DFT results

ordered In$_{0.2}$Ga$_{0.4}$Al$_{0.4}$As (010) surface in Imm2, No. 44, 4.0 Å thick film by PET-OMAD-S (machine-learned potential) => surface energy 0.57 J/m²
ordered In$_{0.5}$Al$_{0.5}$P$_{0.5}$Sb$_{0.5}$ (11$\bar{2}$0) surface in R3m, No. 160, 10.5 Å thick film by SevenNet-l3i5 (machine-learned potential) => surface energy 0.28 J/m²
FeB-type TiSi (010) surface, 3.6 Å thick film by RPBE (remark: doubtful: it includes the strain energy of another functional's geometry) => surface energy 1.75 J/m²
LaIrP in I41md, (110) surface, 4.4 Å film by GGA-PBEsol => surface energy 1.21 J/m²